DFT results

[r²SCAN-D4//rev-vdW-DF2] solid Sc(hfac)3, molecular crystal, space group P-3, 6 formula units per primitive cell, hypothetical packing copied from the Mo analogue (remark: the same calculation in rev-vdW-DF2 missed its lab check on differences between like compounds; melting and decomposition are ignored; this method overstates metal-organics' vapor pressures, on average over tenfold; a very soft mode may overstate the entropy and pressure): log10(p_vap/Pa) at 0 °C = -1.6, log10(p_vap/Pa) at 25 °C = 0.4
[r²SCAN-D4//rev-vdW-DF2] solid Fe(C10H14O2)(CO)3 (C10H14O2 has SMILES CCCC(=O)OC1=CC=CCC1), molecular crystal, space group P21/c, 4 formula units per primitive cell (remark: the same calculation in rev-vdW-DF2 missed its lab check on differences between like compounds; melting and decomposition are ignored; this method overstates metal-organics' vapor pressures, on average over tenfold): log10(p_vap/Pa) at 25 °C = 0.2, log10(p_vap/Pa) at 50 °C = 1.5, log10(p_vap/Pa) at 100 °C = 3.6, log10(p_vap/Pa) at 150 °C = 5.1, sublimation temperature at 1 Torr vapor pressure = 337 K
[rev-vdW-DF2] solid Fe(C5H4Br)2 (C5H4Br has SMILES Brc1ccc[cH-]1), molecular crystal, space group P21, 2 formula units per primitive cell (remark: this method missed its lab check on differences between like compounds; melting and decomposition are ignored; this method overstates metal-organics' vapor pressures, on average over tenfold; this functional's sublimation energies depend on the pseudopotentials): log10(p_vap/Pa) at 25 °C = -0.9, log10(p_vap/Pa) at 50 °C = 0.3, log10(p_vap/Pa) at 100 °C = 2.4, log10(p_vap/Pa) at 150 °C = 4.0, sublimation temperature at 1 Torr vapor pressure = 366 K
[r²SCAN-D4//rev-vdW-DF2] solid Pt(C9H12F6NO2)2 (C9H12F6NO2 has SMILES COCCN=C(C)CC([O-])(C(F)(F)F)C(F)(F)F), molecular crystal, space group P-1, 1 formula unit per primitive cell, hypothetical packing copied from the Pd analogue (remark: the same calculation in rev-vdW-DF2 missed its lab check on differences between like compounds; melting and decomposition are ignored; this method overstates metal-organics' vapor pressures, on average over tenfold): log10(p_vap/Pa) at 25 °C = -7.0, log10(p_vap/Pa) at 175 °C = 1.6, log10(p_vap/Pa) at 225 °C = 3.3, log10(p_vap/Pa) at 275 °C = 4.7, sublimation temperature at 1 Torr vapor pressure = 462 K
[r²SCAN+rVV10//rev-vdW-DF2] solid La(C5HMe4)3 (C5HMe4 has SMILES Cc1c(C)c(C)[cH-]c1C), molecular crystal, space group R-3, 2 formula units per primitive cell, hypothetical packing copied from the Ce analogue (remark: the same calculation in rev-vdW-DF2 missed its lab check on differences between like compounds; melting and decomposition are ignored): log10(p_vap/Pa) at 25 °C = -9.9, log10(p_vap/Pa) at 200 °C = 0.1, log10(p_vap/Pa) at 250 °C = 1.7, log10(p_vap/Pa) at 300 °C = 3.1, sublimation temperature at 1 Torr vapor pressure = 537 K
[rev-vdW-DF2] solid Pb(C14H23)2 (C14H23 has SMILES CC(C)c1cc(C(C)C)c(C(C)C)[cH-]1), molecular crystal, space group P-1, 1 formula unit per primitive cell (remark: this method missed its lab check on differences between like compounds; melting and decomposition are ignored; this method overstates metal-organics' vapor pressures, on average over tenfold; a very soft mode may overstate the entropy and pressure; this functional's sublimation energies depend on the pseudopotentials): log10(p_vap/Pa) at 25 °C = -6.4, log10(p_vap/Pa) at 125 °C = 0.3, log10(p_vap/Pa) at 175 °C = 2.6, log10(p_vap/Pa) at 225 °C = 4.3, sublimation temperature at 1 Torr vapor pressure = 437 K
[rev-vdW-DF2] solid Ni(tBu-dad)2, molecular crystal, space group P21/c (remark: this method missed its lab check on differences between like compounds; melting and decomposition are ignored; this method overstates metal-organics' vapor pressures, on average over tenfold; this functional's sublimation energies depend on the pseudopotentials): log10(p_vap/Pa) at 25 °C = -5.1, log10(p_vap/Pa) at 125 °C = 0.4, log10(p_vap/Pa) at 175 °C = 2.2, log10(p_vap/Pa) at 225 °C = 3.6, sublimation temperature at 1 Torr vapor pressure = 447 K
[rev-vdW-DF2] solid Fe(C7H8BO2)(C5H5) (C7H8BO2 has SMILES c1cc[c-](B2OCCO2)c1), molecular crystal, space group P212121, 4 formula units per primitive cell (remark: this method missed its lab check on differences between like compounds; melting and decomposition are ignored; this method overstates metal-organics' vapor pressures, on average over tenfold; this functional's sublimation energies depend on the pseudopotentials): log10(p_vap/Pa) at 25 °C = -2.3, log10(p_vap/Pa) at 75 °C = 0.4, log10(p_vap/Pa) at 125 °C = 2.4, log10(p_vap/Pa) at 175 °C = 3.9, sublimation temperature at 1 Torr vapor pressure = 391 K
[r²SCAN-D4//rev-vdW-DF2] solid B3N3Cl6 (SMILES ClB1N(Cl)B(Cl)N(Cl)B(Cl)N1Cl), molecular crystal, space group R3, 1 formula unit per primitive cell (remark: the same calculation in rev-vdW-DF2 missed its lab check on differences between like compounds; melting and decomposition are ignored): log10(p_vap/Pa) at 25 °C = -0.3, log10(p_vap/Pa) at 75 °C = 2.0, log10(p_vap/Pa) at 125 °C = 3.7, log10(p_vap/Pa) at 175 °C = 5.0, sublimation temperature at 1 Torr vapor pressure = 351 K